DFT (PBEsol) gives Li2CuSb in F-43m an atomic volume of 15.2 Å^3/atom.

r2SCAN+U predicts that Li4Ni3Ti5O16 in P2/m has an atomic volume of 10.3 Å^3/atom.

r2SCAN meta-GGA gives CaLa2PtO6 in P21/c an atomic volume of 13.8 Å^3/atom.

r2SCAN meta-GGA gives AuAlSiO4 in R3c an atomic volume of 17.9 Å^3/atom.

r2SCAN meta-GGA gives Zr4AlSnC2 in P-6m2 an atomic volume of 17.7 Å^3/atom.

r2SCAN meta-GGA gives Sc6ZrS8 in Fm-3m an atomic volume of 18.6 Å^3/atom.

r2SCAN meta-GGA gives V2BC in Cmcm an atomic volume of 9.1 Å^3/atom.

r2SCAN meta-GGA gives SrCa3Ni in P-1 an atomic volume of 36.3 Å^3/atom.

r2SCAN meta-GGA predicts that ScPtGe in Pnma has an atomic volume of 17.4 Å^3/atom.

r2SCAN+rVV10 gives Ba3ZnO4 in Pnma an atomic volume of 17.5 Å^3/atom.

r2SCAN+rVV10 gives DySCl in P21/c an atomic volume of 24.1 Å^3/atom.

r2SCAN+rVV10 predicts that Th2TlH4 in I4/mcm has an atomic volume of 14.1 Å^3/atom.